Simulation summary

SbTeV2 in P-6m2, hexagonal, on the lattice of Cr2SbTe
functional: HSE
largest single-site spin moment (m_max): 2.321 Bohr magnetons

Au3AsSe3 in R3c
functional: SCAN
calculated E_g^dir: 1.487 eV

Ge3N8Si3 in C2, monoclinic, +2.4% uniaxial strain along [100]
functional: HSE06@PBE
calculated E_g^dir: 4.202 eV

Ta3Mo5 in Pmmm, +3% biaxial strain in the (010) plane
functional: r²SCAN
length of lattice vector a: 3.304 angstrom
unit cell dimension b: 4.369 angstrom
c: 9.404 angstrom
density: 12.51 g cm⁻³
⟨d_NN⟩: 2.739 angstrom
shortest Ta–neighbor distance in the first coordination shell: 2.739 angstrom

Ge4N8SiSn in R3m, rhombohedral
functional: PET-OMAD-S (machine-learned potential)
VRH shear modulus G: 156.2 GPa
VRH Young's modulus: 382.6 GPa
elastic stiffness constant C11: 480.8 GPa
elastic stiffness constant C12: 141.3 GPa
elastic stiffness constant C13: 71.05 GPa
elastic stiffness constant C33: 555.7 GPa

Ge5Sn in Imm2, orthorhombic
functional: LAK
cell volume per atom: 26 A^3/atom

GaInLa2Ni8 in P-6m2, hexagonal
functional: MACE-MPA-0 (machine-learned potential)
formation energy from the elements: -0.3 eV/atom

CoFe7 in Cmmm, orthorhombic
functional: SCAN
net spin moment: 2.5 μB per atom

CO8Si3 in P3m1, trigonal
functional: GGA-PBEsol
remark: doubtful
harmonic mean of the directional hole effective masses: 1.335 m_0

O7TaY3 in Cmcm, orthorhombic
functional: WC
remark: doubtful: it includes the strain energy of another functional's geometry
energy relative to the C2221 phase: 2.54 meV atom⁻¹

Ag in Fm-3m
functional: GGA-PBE
elastic stiffness constant C44: 43.53 GPa
ν (Hill average): 0.361
longitudinal wave speed c_L in a polycrystal: 3.602 km/s
isotropic aggregate V_S: 1.681 km/s
elastic Debye temperature θ_D: 215.9 K
experiment: C44 = 44.8 GPa (single crystal, 293 K, ultrasonic), Poisson's ratio = 0.367 (isotropic), longitudinal speed of sound = 3.7 km/s, transverse speed of sound = 1.59 km/s (polycrystal, 293 K), Debye temperature = 225 K (bulk)

Sn3Sb4 in P63/m
functional: DFT-LDA
compression modulus: 19 GPa

MnFe2PtPd8 in Pmm2, on the lattice of MnFe2PtNi8
functional: r²SCAN
net spin moment: 1.1 μB per atom

BCr6SiSn in P-6, hexagonal
functional: GGA-PBEsol
density: 7.329 g cm⁻³
⟨d_NN⟩: 2.275 angstrom
length of lattice vector a: 6.448 angstrom
c: 2.955 angstrom
avg. 1NN shell distance (Cr site): 2.524 angstrom

GeInLa in P-6m2, hexagonal
functional: GGA-PBEsol
cell volume per atom: 26 A^3/atom

AlInN2 in P-6m2, hexagonal
functional: MACE-MPA-0 (machine-learned potential)
remark: without LO-TO splitting
maximum zone-center phonon frequency (no LO-TO splitting): 627 cm⁻¹